{"compound": "Al4PtRu3", "space_group": "R-3m", "method": "DFT (r2SCAN)", "calculated band gap [eV]": 0.00}
{"compound": "TiCrLaO6", "space_group": "P-31c", "method": "hybrid DFT (HSE06)", "calculated band gap [eV]": 1.97}